compound & symmetry & case & functional & remark & result \\
\hline
fluorinated bixbyite In₂O₃(111) (3.4 bridging F nm⁻²) & - & recoil ejection of O from the surface, 8.18 eV O recoil perpendicular to and away from the surface, site 1.83 Å below the outermost atom, 4 O–In surface bonds, cell area 1.78 nm², 0 K, one run & r2SCAN molecular dynamics & - & highest force resisting the escape of O from the surface 4.33 eV/Å; upward displacement of the O atom at maximum force 1.86 angstrom; polar emission angle as the O comes clear of the surface 36 deg; E∥ of O as it clears the surface 0.30 eV; slab kinetic energy as the O atom clears the surface 0.85 eV; displacement of the most displaced slab atom as the oxygen atom clears the surface 0.39 angstrom \\
quartz-type GeO₂ & - & S dopant on an O site (S_O), net spin moment: 0 μB for charge +2, 1 μB for charge +1, metastable defect configuration for charge +1 & HISS & it has rearranged away from the named sites; the same atoms are lower as another defect; such values missed their lab check & Franck–Condon relaxation energy in charge state +2 after a vertical transition from charge state +1 1.91 eV; Huang–Rhys factor for lattice relaxation after the charge-state change +1 → +2, evaluated in charge state +2 97; effective phonon energy at charge +2, +2/+1 configuration coordinate 17 meV; Franck–Condon relaxation energy in charge state +1 after a vertical transition from charge state +2 1.93 eV; Huang–Rhys factor for lattice relaxation after the charge-state change +2 → +1, evaluated in charge state +1 120; effective phonon energy at charge +1, +2/+1 configuration coordinate 14 meV \\
amorphous InGaZnO_x (In/Ga/Zn molar ratio 3/1/2) & - & Zn atom (neighbours O at 1.91, 1.95 and 2.07 Å; H at 1.65 Å; nearest metal Zn at 2.72 Å; 1.65 Å from the defect) at an O vacancy with one H 2.8 Å away (charge -1; as H on metal; the missing O was bonded to 2 In, 1 Ga and 1 Zn; the metals nearest to the vacant site are In at 1.5 Å, In at 2.1 Å, Zn at 2.2 Å, Ga at 2.2 Å and Ga at 3.4 Å) & HSE06 ΔSCF on r2SCAN geometries & not checked against measurements; a learned potential made the glass; metals trap two of the electrons, and in HSE06 such forms are almost never as stable as charge +1; without the cell's charged background, about 0.2 eV higher per unit of positive charge & Zn 2p XPS binding energy shift vs. the mean over Zn atoms in the defect-free film -0.48 eV \\
cubic BaF₂ & Fm3̄m & decohesion between adjacent (100) planes, fluorite structure, the atoms of one plane divided between the two faces, both surfaces F-terminated & PBEsol on rescaled r2SCAN geometries & not checked against measurements & work of cleavage into two relaxed (1×1) surfaces 1.367 J m⁻² \\
vapor-phase conversion of Ti(CH₃)Cl₃ to Ti((CH₃)₃CNH)Cl₃ by protonolysis with (CH₃)₃CNH₂ (byproduct CH₄) & - & - & PW6B95-D3(BJ)//ωB97X-D3(BJ) & the same calculation in ωB97M-V missed its lab check on activation energies & ΔH‡(298 K) relative to separated reactants on the singlet surface 61.0 kJ mol⁻¹ \\
InGaZnO₄ in a low-density amorphous state at 5.53 g/cm³ & - & O atom (bonded to 1 Ga and 2 Zn; 3.78 Å from the defect) at two interstitial H from a split H2 (charge 0; as one H on metal and a hydroxyl; the metals nearest to either H are Zn at 1.6 Å, Ga at 2.4 Å, Zn at 2.5 Å, Ga at 2.6 Å and Zn at 2.7 Å) & LAK on r2SCAN geometries & such values missed their lab check; a learned potential made the glass & ¹⁷O quadrupolar coupling constant C_Q -3.55 MHz \\
germanium-doped R3m InGaZnO₄ with a dopant concentration of 3.1×10²¹ cm⁻³ (25% of the zinc sites) & - & layered Ga/Zn ordering, periodically repeated neutral impurities of Cs symmetry, r2SCAN lattice of the pure host crystal, spin-orbit coupling not included & TASK on r2SCAN geometries & not checked against measurements; the host is distorted throughout the cell; the conduction band edge is ill-defined & doping-induced shift of the lowest level of the split conduction band edge -1.595 eV; Bloch spectral weight of the lowest-lying level of the split CB edge 33 %; E(2nd-lowest split CBM level, doped) − E_CBM(undoped) 0.780 eV; fraction of conduction-band-edge spectral weight in the second lowest of the split levels 59 % \\
HI on the methylcyclopentadienyl-modified Ru(0001) slab (initial MeCp surface density 1.9 per nm²) & - & surface cell area 1.59 nm² & r2SCAN+rVV10//rev-vdW-DF2 & the same calculation in rev-vdW-DF2 missed its lab check on clean surfaces & E_ads (negative if bound) -0.90 eV \\
surface step NH₃* + Br* ⟶ NH₂* + HBr* on Mo₅Si₃(110) terminated by Si & - & - & harmonic transition-state theory on RPBE//rev-vdW-DF2 & - & lg(kf/s⁻¹) at 200 °C, site-normalised, unit coverages -2.4; lg(kf/s⁻¹) at 300 °C, site-normalised, unit coverages 0.2; lg(kf/s⁻¹) at 400 °C, site-normalised, unit coverages 2.0; log10 of the site-normalized backward rate constant in s⁻¹ at unit coverages, 300 °C 8.2 \\
corundum (Al₂O₃) & - & N dopant on an O site complexed with a Ga dopant on an Al site (N_O–Ga_Al), charge +2, spin 1/2, about C1 symmetry, nucleus: Al with 5 O at 1.84 to 1.96 Å and 1 N at 2.10 Å, 2.1 Å from the atom with the most spin & r2SCAN on HSE06 geometries & the isotropic part lacks core polarization & isotropic hyperfine parameter a for ²⁷Al -15.7 MHz; ²⁷Al dipolar hyperfine coupling b (A∥ = a_iso + 2b) 2.05 MHz \\
amorphous InGaZnO_x (In/Ga/Zn molar ratio 5/1/6) & - & Zn atom (bonded to 4 O; 2.58 Å from the defect) at an O vacancy (charge +2; the missing O was bonded to 4 Zn; nearest metals Zn at 2.5 Å, Zn at 2.6 Å, Zn at 2.6 Å, Zn at 2.9 Å and Zn at 3.0 Å) & r2SCAN meta-GGA & such values missed their lab check; a learned potential made the glass & electric quadrupole interaction constant C_Q(⁶⁷Zn) 33.7 MHz; electric-field-gradient (EFG) asymmetry η 0.26 \\
aqueous-phase Ge–H bond breaking induced by NH₂O⁻ in the GeH(SiH₃)₂–H cluster representing SiGe & - & explicit solvation by 3 extra waters, 1 molar etchant, direct channel, not via an adduct & ωB97M-V/C-PCM//B3LYP-D4 & this method missed its lab check & free energy of the pre-reaction complex with respect to the isolated reactants at 25 °C 37.7 kJ mol⁻¹; free energy barrier measured from the isolated reactants at 25 °C for forming Ge–O and breaking Ge–H with 2 H transfers 118.7 kJ mol⁻¹; G_rel of the product complex (25 °C, reference: infinitely separated reactants) 25.8 kJ mol⁻¹ \\
CN* on Rh(100) & - & - & rev-vdW-DF2 & - & adsorbate net charge from Bader charge analysis -0.66 e; adsorbate-induced work function change, one adsorbate per 1.16 nm² 0.17 eV; top harmonic vibrational frequency of the adsorbed species 1428 cm^-1 \\
ferroelectric orthorhombic HfO₂ & - & Sr dopant on a Hf site complexed with a Sr dopant on a Hf site (Sr_Hf–Sr_Hf), lowest formation energy configuration for each q & r2SCAN meta-GGA & not checked against measurements & Ω_rel at q = 0 27.5 Å^3 \\
α-quartz SiO₂(101̄0) at 7.6 vicinal silanol groups/nm² & - & etch step (*O)2SiF2 + Cl2(g) → (*O)SiClF2 + *OCl (Cl2 breaking the Si-O back bond; once the site has reacted with 1 HF), 1.31 nm² surface cell & r2SCAN+rVV10 & - & Si-Cl distance at the transition state (a bond that the reaction forms) 2.70 Å; O-Cl distance at the transition state (a bond that the reaction forms) 1.90 Å; TS bond distance of the Cl–Cl bond cleaved in the reaction 2.31 angstrom; scissile Si–O bond length in the transition structure 3.06 angstrom \\
gas-phase ion-pair formation e⁻ + CoCp(CO)(py) → CoCp(py)⁻ + CO⁺ + e⁻ & - & py: pyridine & ωB97M-V//ωB97X-D3(BJ) & not checked against measurements; the double hybrid and the other functionals disagree; a ground state's spin is unsure; spin-contaminated & thermochemical threshold at 0 K 14.60 eV \\
H₃O⁺-assisted Si–O scission of Si(NH₂)(OH)₂-OSiH₃ (SiON cluster model) by H₃PO₄ in water & - & 1 M pre-complexed etchant, +3 explicit H2O, associative route & LC-ωPBE-D3(BJ)/SMD//B3LYP-D4 & this method missed its lab check & free energy of the pre-reaction complex with respect to the isolated reactants at 25 °C -11.0 kJ mol⁻¹; G_rel of the 1st TS (forming Si–O bond, 25 °C, zero at separated reactants) 18.3 kJ mol⁻¹; ΔG(INT1, adduct) at 25 °C relative to separated reactants -5.0 kJ mol⁻¹; ΔG‡(TS2) with respect to the separated reactants for Si–O bond formation at 25 °C 33.3 kJ mol⁻¹; free energy of intermediate 2 (an adduct) with respect to the isolated reactants at 25 °C -7.7 kJ mol⁻¹; Gibbs free energy of TS3 (H transfer) relative to the separated reactants at 25 °C -7.8 kJ mol⁻¹ \\
H-terminated Ge(110) (one H per top Ge atom) with 4.4 HCl per nm² adsorbed & - & reaction HCl(g) → HCl(surface, split or whole), 1.36 nm² surface cell & r2SCAN+rVV10 & this method missed its lab check on metals; a rebuilt layer, which a real surface needn't reach & cumulative average reaction energy up to this coverage, starting from zero -0.29 eV; mean energy of reaction for raising the coverage from 2.9 per nm² to this value -0.27 eV \\
cubic Al₈SbAs₇ & F4̄3m & B dopant on a Sb site (B_Sb), ordered phase of the alloy & DD-RSH-CAM & - & d_min(B–Al), q = 0 2.12 angstrom; off-center displacement of B (charge state 0) 0.13 angstrom; d_min(B–Al), q = -1 2.10 angstrom; off-center displacement of B (charge state -1) 0.08 angstrom; d_min(B–Al), q = -2 2.07 angstrom; off-center displacement of B (charge state -2) 0.02 angstrom \\
S-site-doped 2H-MoS₂ (P63/mmc) with an atomic ratio P/(S + P) of 1.56% (5.8×10²⁰ cm⁻³) & - & bulk layered host at its undoped r2SCAN+rVV10 lattice constants, regularly spaced neutral dopants, without spin-orbit effects & HSE06 on r2SCAN+rVV10 geometries & not checked against measurements & energy of the conduction valley at K relative to the valley between Γ and K (undoped host) -0.001 eV; change on doping in the energy of the conduction valley at K relative to the valley between Γ and K 0.004 eV \\
C & Fd-3m & S on C's site next to Si on C's site, charge -1, spin 1/2, about Cs symmetry, nucleus: S with 3 C at 1.72 to 1.97 Å and 1 Si at 1.93 Å, part of the defect, 1.97 Å from the atom with the most spin & PBEsol on HSE06 geometries & - & CQ(³³S) -16.9 MHz; integrated spin magnetization in the atom's Voronoi volume 0.213 electrons \\
Ti(N(CH3)2)2Cl2 adsorbed on Al-terminated Al3Ti(110) precovered with 5.0 C2H5 per nm² & - & surface cell area 1.4 nm² & optB88-vdW//rev-vdW-DF2 & the same calculation in rev-vdW-DF2 missed its lab check on clean surfaces; it binds differently on the clean surface & shift in adsorption energy vs. the clean surface (positive if weaker) 1.49 eV \\
F⁻-induced Si–O bond scission in the SiO₂ model cluster SiF₃-OSiH₃ in water & - & no additional explicit waters, 1 M etchant, associative pathway & ωB97M-V/C-PCM//B3LYP-D4 & this method missed its lab check; rough, as its top isn't a saddle; with so few waters the barrier may be far off & activation free energy at 25 °C (largest rise from the reactants or any earlier minimum) 166.8 kJ mol⁻¹; common logarithm of the transition-state theory (TST) rate per bond per second in 1 molar etchant at 25 °C -16.4 \\
F_O-doped MgZnO₂ (Pmc21) at 6.25% site fraction, 2.6×10²¹ F/cm³ & - & ordered alloy, periodic array of neutral dopants, site beside 2 Mg and 2 Zn, at the undoped r2SCAN lattice, site symmetry m, no spin-orbit coupling & HSE06 on r2SCAN geometries & not checked against measurements; another form is close in energy, and other methods may prefer it & EF − E_CBM of the pure host at equal electron concentration with a homogeneous compensating background charge 1.692 eV \\
HfO₂ on Al₂O₃ (both amorphous) & - & Hf atom (bonded to 5 O at 1.97 to 2.11 Å; 6.0 Å from the defect's centre; 0.8 Å into the amorphous HfO2 from the interface) at interstitial H (charge +1; 1.9 Å into the amorphous Al2O3 from the interface) in a stack & r2SCAN ΔSCF on HSE06 geometries & atoms' shifts narrowly missed their lab check; one small model of the interface; the frozen core made Hf's shifts 21% too large in test molecules & Hf 4f XPS peak shift toward higher binding energy from the average position inside the amorphous HfO₂ before the defect is introduced 0.17 eV \\
MgO & Fm-3m & B on Mg's site next to Na on Mg's site, charge +1, spin 1/2, about C1 symmetry, nucleus: O with 4 Mg at 2.02 to 2.15 Å and 1 Na at 2.27 Å, with the most spin & HSE06 hybrid DFT & - & p-projected spin magnetization within the atom's PAW sphere 0.625 electrons \\
4H-SiC & P63mc & P on C's site next to interstitial O, 4H polytype, charge 0, spin 1/2, on the quasi-cubic site of C, about C1 symmetry, nucleus: C with 4 Si at 1.86 to 1.90 Å, 5.4 Å from the atom with the most spin & PBEsol on HSE06 geometries & this charge is never the stable one; probably depends on the cell's size; sensitive to the k-mesh & integrated spin magnetization in the atom's Voronoi volume 0.016 electrons \\
interstitial H in amorphous In-Al-O with an In/Al atomic ratio of 2/1 & - & charge -1, with H bonded to In at 1.78 Å, Al at 2.02 Å, In at 2.23 Å, and 2.26 Å from the nearest O & r2SCAN meta-GGA & a learned potential made the glass; this method's wavenumbers just missed their lab check & harmonic ν_max of H 1667 cm^-1; q_Bader(H) -0.52 e \\
W substituting for Al at the Σ3 (111)[1-10] symmetric tilt grain boundary in CsCl-type RuAl & - & 3.24 solute atoms per nm² & r2SCAN + Landauer transport & this method missed its lab check on pure metals' clean boundaries; the solute hardly binds there; the solute's site lies off the boundary plane; the functionals differ widely on the added resistance; may not be converged & impurity-induced excess boundary resistance (resistance × area) 0.060 fΩ m²; specific resistance 1.56 fΩ m²; mean electron reflectance 68.4 %; G/A (Landauer) 0.4383 ×10¹⁵ S/m² \\
ZrHfO₄ & Pc & Sc dopant on a Hf site complexed with a F dopant on an O site (Sc_Hf–F_O), alloy with ordered site occupancies, energetically preferred defect structure taken separately for each charge & HSE06 hybrid DFT & the supercell may bias an open shell's anisotropy; not checked against measurements & dE_f/dε_∥ ((001) biaxial strain, tension positive, charge state -1, EF = E_VBM) -33 meV/%; dE_f/dε (uniaxial stress ∥ [100], tensile ε > 0, q = -1, EF = E_VBM) 27 meV/% \\
Cl-terminated Si₀.₅Ge₀.₅(100)-(2×1) (one Cl per dimer atom) & - & one impact of a neutral 35 eV Ar atom, normal incidence, aimed 0.1 Å from the middle of the widest gap between the top atoms, path passing 1.85 Å from Ge 1.2 Å below the top and 0.23 Å from Ge 2.5 Å below the top, slab at 0 K & r2SCAN molecular dynamics & one trajectory, not a mean & closest approach d_min of the incident particle to any Cl atom 2.64 angstrom; closest approach d_min of the incident particle to any Ge atom 1.46 angstrom; closest approach d_min of the incident particle to any Si atom 3.20 angstrom; max. recoil KE of any Si slab atom 1.05 eV; max. recoil KE of any Ge slab atom 20.50 eV; max. recoil KE of any Cl slab atom 0.16 eV \\
beta-Si₃N₄ & - & vanadium dopant on a Si site, charge -1, spin 1, about Cs symmetry, nucleus: Si with 4 N at 1.69 to 1.75 Å, 3.16 Å from the atom with the most spin, mean of 2 alike & HSE06 hybrid DFT & - & integrated spin magnetization in the atom's Voronoi volume 0.006 electrons; Ns↑ − Ns↓ in the atom's PAW sphere 0.002 electrons; p-projected spin magnetization within the atom's PAW sphere 0.003 electrons; d contribution to the site's PAW-sphere spin magnetisation 0.001 electrons \\